First-principles data

Task: estimate the r2SCAN with spin-orbit coupling result for CsCl-type thallium chloride.
Answer: r²SCAN spin-splitting energy ΔE at the VBM 0.000 meV, αR (VBM, r2SCAN) 0.00 eV Å, spin splitting at the bottom of the conduction band with the r2SCAN meta-GGA 0.000 meV, Rashba parameter at the conduction band minimum (r2SCAN) 0.00 eV Å and valley splitting energy at the top of the valence band with the r2SCAN meta-GGA 0.000 meV